Calculated properties

r2SCAN meta-GGA predicts that a (1 1 2) slab of Cu4FeSe4 (I-42m) has a γ_surf of 0.40 J/m2.

r2SCAN meta-GGA gives a (0 2 1) slab of SrMg4Ag (Cmcm) a γ_surf of 0.70 J/m2.

DFT (PBEsol) predicts that a (3 1 -1) slab of Ba7Ca(O2)8 (Cm) has a γ_surf of 0.57 J/m2.

r2SCAN meta-GGA predicts that a (1 0 0) slab of La2Ti3O9 (Pmmm) has a γ_surf of 0.97 J/m2.

r²SCAN+rVV10 predicts that a (0 1 1) slab of Cu2CdSnTe2S2 (Fmm2) has a γ_surf of 0.45 J/m2.

r2SCAN meta-GGA gives a (1 0 0) slab of Sr8InAl11O24Se2 (P-4) a γ_surf of 1.33 J/m2.

r2SCAN meta-GGA gives a (0 0 1) slab of CaCu2Ge2 (I4/mmm) a γ_surf of 1.23 J/m2.

r²SCAN+rVV10 gives a (1 0 0) slab of Mg2ZnSe2S (Cmc21) a γ_surf of 0.60 J/m2.